DFT results

Calculations on melt-quenched amorphous Si–B–N (29 at.% Si, 35 at.% B and 36 at.% N, mass density 2.561 g cm⁻³) with r²SCAN+rVV10 (remark: a learned potential made the glass) yield a Young's modulus of 180 GPa, an average nearest-neighbor bond length of 1.765 angstrom, an E_form of -0.526 eV/atom and a pressure P of 4.3 GPa. With r²SCAN+rVV10, we obtain for amorphous C60Si40 at 2.815 g/cm³ (remark: a learned potential made the glass) a Young's modulus of 295 GPa, an average nearest-neighbor bond length of 1.855 angstrom, an E_form of 0.344 eV/atom and a pressure P of -7.2 GPa.